First-principles data

Within rVV10, HI2Nd [P63/mmc] (applied [11-20]–[0001] shear of +1.5%) is found to have a net magnetization of 0.8 μB/atom.